DFT results

MgCd4Zn3O8 (P3m1), neutral Zn vacancy (site 1 of 3), 48-atom cell | hybrid DFT (HSE06) | M_tot per cell: 2 μ_B | highest spin magnetic moment among all atomic sites: 0.694 μ_B
(100) SrGaAlSe4 surface (P4/nbm), 11.5 Å thick | DFT (PBEsol) | CBM depth below vacuum: 3.99 eV